KLi2Cu3P2 [R-3m]
functional: PET-OMAD-S (machine-learned potential)
bulk modulus: 42 GPa

tetragonal Ca1 Cu1 Ge2 Pt1 [I-4m2]
functional: DFT (PBEsol)
bulk modulus: 98 GPa

tetragonal Cl5 In2 K3 [I4/mmm]
functional: PET-OMat-S (machine-learned potential)
bulk modulus: 16 GPa

cubic Ca1 In1 Ir1 Ti1 [F-43m]
functional: DFT (r2SCAN)
bulk modulus: 124 GPa